Ta2PdNiSi4 (Pm) | LAK | density of states within about 0.2 eV of the Fermi level: 0.360 states/eV per atom
Ag3Cl5 (C2/m), +3% uniaxial strain along [010] | GGA-PBEsol | density of states within about 0.2 eV of the Fermi level: 0.273 states/eV per atom | energy relative to the unstrained cell: 1.050 meV/atom | uniaxial stress, positive in tension: 0.578 GPa
BaRh₂S₆ (P3̄1m) | r²SCAN-L | density of states within about 0.2 eV of the Fermi level: 0.498 states/eV per atom
HfVS₃Te (P3m1), (0001)-plane biaxial strain: +3% | rev-vdW-DF2 | density of states within about 0.2 eV of the Fermi level: 0.454 states/eV per atom | spin polarisation near the Fermi level: 75.85 % | largest spin moment on one atom: 1.255 μB | energy relative to the unstrained cell: 15.14 meV/atom | mean in-plane stress, positive in tension: 3.579 GPa
Hf₂TiCrN₄ (Pmm2), (100)-plane biaxial strain: -0.8% | DFT-LDA | density of states within about 0.2 eV of the Fermi level: 0.399 states/eV per atom | spin polarisation near the Fermi level: 2.29 % | largest spin moment on one atom: 1.712 μB
TiAl3-type Pd3In (I4/mmm) | r²SCAN | density of states within about 0.2 eV of the Fermi level: 0.383 states/eV per atom | mean Fermi velocity: 6.836 10⁵ m/s
LaAu2SbAs (P4/nmm), on the lattice of LaPd2SbAs | GGA-PBEsol (remark: doubtful) | density of states within about 0.2 eV of the Fermi level: 0.251 states/eV per atom
Fe2WCSn (P4/mmm), +2% biaxial strain in the (001) plane | mBEEF | density of states within about 0.2 eV of the Fermi level: 0.555 states/eV per atom | spin polarisation near the Fermi level: -66.47 % | largest spin moment on one atom: 2.230 μB